Simulation summary

* Zr8CO3 (C2/m): DFT (r2SCAN) 4d-projected electron count per Zr site in the occupied bands 2.8, centre of gravity of the occupied Zr 4d states with respect to the Fermi energy -1.80 eV, 2p-projected electron count per C site in the occupied bands 3.3, centre of gravity of the occupied C 2p states with respect to the Fermi energy -3.52 eV, 2p-projected electron count per O site in the occupied bands 4.9, centre of gravity of the occupied O 2p states with respect to the Fermi energy -6.76 eV
* Ca2AgAu3 (Cm): DFT (r2SCAN) 4d-projected electron count per Ag site in the occupied bands 9.9, centre of gravity of the occupied Ag 4d states with respect to the Fermi energy -4.94 eV, 5d-projected electron count per Au site in the occupied bands 9.8, centre of gravity of the occupied Au 5d states with respect to the Fermi energy -4.56 eV